Calculated properties

1. Ta(110) (clean surface), surface Ta atom (bonded to 10 Ta, and to 2 C and Mo of the adsorbate; level with the adsorbate-free surface's top heavy atom) beside the adsorbed product of the step Mo(CO)6 → Mo(CO)5* + CO*, coverage 0.81 per nm²: PBEsol ΔSCF on r²SCAN+rVV10 geometries (remark: its lab check passed, but had no case like this; the product may have lower forms) core-level Ta 4f7/2 binding energy (from the Fermi level, calibrated to one measured line) 22.01 eV, core-level Ta 4f7/2 binding-energy shift (relative to the substrate's own line) 0.45 eV